Simulation summary

amorphous oxide of In and Ga in the atomic ratio 1:2, O atom (bonded to 3 Ga; 2.90 Å from the defect) at an O vacancy holding one H (charge -1; as H on metal; the missing O was bonded to 1 In and 2 Ga; nearest metals Ga at 1.7 Å, Ga at 1.9 Å, In at 2.2 Å, In at 3.2 Å and Ga at 3.5 Å) by LAK on r²SCAN geometries (remark: such values missed their lab check; a learned potential made the glass; the structure isn't a minimum in HSE06; metals trap two of the electrons, and in HSE06 such forms are almost never as stable as charge +1) -> electric quadrupole coupling constant C_Q of the O-17 nucleus 5.93 MHz
pseudomorphic Al0.25Ga0.75N on GaN(0001), Ga atom (bonded to 1 H at 1.83 Å and 4 N at 1.97 to 2.03 Å; bonded to the added H; 6.1 Å into the GaN from the interface at the Ga face (0001) of GaN) at interstitial H (charge -1; 5.5 Å into the GaN from the interface at the Ga face (0001) of GaN) in a stack by PBEsol ΔSCF on HSE06 geometries (remark: atoms' shifts narrowly missed their lab check; one small model of the interface; the alloy is an ordered stand-in) -> Ga 2p binding energy shift referenced to the average in the interior of defect-free GaN -0.67 eV, initial-state Ga 2p CLS vs. the mean line of the defect-free GaN interior -0.65 eV